Calculated properties

* Cd2SiO4 [P-3m1], on the lattice of Zn2SiO4: HSE06 computed band gap Eg 4.00 eV